PET-OMat-S (machine-learned potential) run on Sc3PtGa5 (space group P-62m) finished: lowest optical phonon at the zone centre (negative if imaginary) = 90.18 cm⁻¹
TASK run on Si2Te, sheet finished: electron affinity = 3.9 eV
BEEF-vdW run on Hf5Ru4Zn (space group P4/mmm, no. 123), neutral hafnium-site vacancy (VHf) (site 1 of 3), simulation box of 40 atoms finished: density of states within about 0.4 eV of the Fermi level = 0.367 states/eV per atom
TASK run on Bi2PoSe2 (space group R3m) finished: calculated band gap = 0.9 eV
BEEF-vdW run on Sn2Sr5 (001) surface (space group C2/c, no. 15), 12.6 Å thick finished: density of states within about 0.2 eV of the Fermi level = 0.836 states/eV per atom
HISS run on In7GaSe8, neutral Se vacancy (site 1 of 4) in a sheet, 32-atom cell (remark: doubtful) finished: electron affinity = 4.5 eV
revTPSS run on antiperovskite InNSc3 (space group Pm-3m, no. 221), indium-site tungsten (WIn), 1/8 substitution finished: density of states within about 0.4 eV of the Fermi level = 0.513 states/eV per atom
DFT (PBEsol) run on CdCu2GeS3Te (space group Cm, no. 8) finished: shear modulus (Hill average) = 26.32 GPa, Young's modulus (Hill average) = 70.29 GPa, Poisson's ratio (Hill average) = 0.336, longitudinal speed of sound in a polycrystal = 4.507 km/s, transverse speed of sound in a polycrystal = 2.242 km/s
DFT-LDA run on Ga2SnTe (space group I-42d, no. 122) (remark: doubtful: it includes the strain energy of another functional's geometry) finished: formation energy = -0.1 eV/atom
r2SCAN meta-GGA run on CdK2S4Sn (100) surface (space group C2, no. 5), 14.2 Å thick finished: calculated band gap = 2.3 eV [expt.: bulk CdK2S4Sn (monoclinic): band gap 2.2 eV]
PET-OMat-S (machine-learned potential) run on MnPd4 (space group I4/m), (110) surface, 8.6 Å film (remark: not the ground state) finished: surface energy = 1.8 J/m2
HSE06 hybrid DFT run on strontium tin oxide (space group Imma, no. 74), tin-site rhodium (RhSn), doped with 12.5% rhodium (remark: doubtful) finished: calculated widest gap near the Fermi level = 1.804 eV [expt.: undoped SrSnO3 (orthorhombic, Pnma): optical gap 3.88 eV (powder, UV-Vis reflectance)]